First-principles data

We ran PBEsol ΔSCF on r2SCAN+rVV10 geometries on a surface O atom (bonded to Si, and to Hf of the adsorbate; 0.4 Å below the adsorbate-free surface's top heavy atom) beside the adsorbed product of the step Hf-O-H* + ZrCl4 → Hf-O-ZrCl3* + HCl (earlier: HfCl4 binds at O-H and loses Cl as HCl, then H2O replaces the grafted group's Cl with OH, releasing HCl (three times)) on (101) surface of α-cristobalite SiO2 with a single-silanol density of 4.9 nm⁻² (coverage 0.61 per nm²) (remark: its lab check passed, but had no case like this; the product may have lower forms) and found that its core-level O 1s binding energy (from the vacuum level of the adsorbate-free surface, calibrated to one measured line) is 537.39 eV and its core-level O 1s binding-energy shift (relative to the substrate's own line) is -0.55 eV.